Simulation summary

BaSr<sub>2</sub>S<sub>3</sub> (Immm, no. 71); r2SCAN+rVV10; E<sub>f</sub>: -2.46 eV/atom
Sc<sub>2</sub>Ni<sub>3</sub>Ru (R-3m, no. 166); DFT (r2SCAN); interband imaginary permittivity ε″ at 3 eV: 13; interband imaginary permittivity ε″ at 5 eV: 8.6
Mg<sub>3</sub>CoPd<sub>2</sub>Sn<sub>3</sub> (P-62m, no. 189); DFT (r2SCAN); calculated band-gap energy: 0.00 eV
ordered SrSn<sub>0.5</sub>Ge<sub>0.5</sub>Te<sub>2</sub> (P2/m, no. 10); r2SCAN+rVV10; energy offset between the first and second valence bands: 0.63 eV